Calculations on MgNi5AsP (C2/c) with HSE03 (remark: doubtful: it includes the strain energy of another functional's geometry) yield an alloy formation enthalpy from the Immm parent compounds MgNi5P2 and MgNi5As2 of 5.573 meV atom⁻¹.